When Sc in place of Hf at the 180° domain wall on (100) in polar orthorhombic (Pca21) Hf0.5Zr0.5O2 (with the tetragonal pattern reversed and the polar layers in register, cations ordered in planes that alternate along c, charge -1, defect at (0, 0, 0) of the non-polar parent's cell, one defect per 51 Å² of wall, wall moving with oxygen crossing the cation plane) is calculated with r2SCAN on r2SCAN+rVV10 geometries (remark: not checked against measurements; uncorrected for its images' field, which can attract the wall), the barrier for the wall to step through the defect (easier direction) is 0.021 eV, the barrier for the wall to step through the defect (harder direction) is 0.163 eV, the highest overall climb for the wall to pass the defect (easier direction) is 0.170 eV and the highest overall climb for the wall to pass the defect (harder direction) is 0.208 eV.

When interstitial W in cubic BAs (F-43m) is calculated with DFT-r2SCAN (remark: the spin is unsure; a lower state may be missing), the unpaired electrons (charge +2) is 0.0, the unpaired electrons (charge +1) is 1, the unpaired electrons (charge 0) is 0.0 and the local moment on the W atom (charge +1, in its PAW sphere) is 0.33 μB.